Simulation summary

Crystal & System & Theory & Remark & Spin density integrated over the atom's Voronoi cell [electrons] \\
\hline
diamond cubic Si & substitutional copper impurity (Cu_Si), charge 0, spin 1/2, about Cs symmetry, nucleus: Si with 4 Si at 2.36 to 2.37 Å, 3.87 Å from the atom with the most spin, mean of 2 alike & PBEsol on HSE06 geometries & not the lowest state that a search found; not HSE06's ground state; a mean over unlike nuclei or directions; may be spin-contaminated; sensitive to the k-mesh & 0.016 \\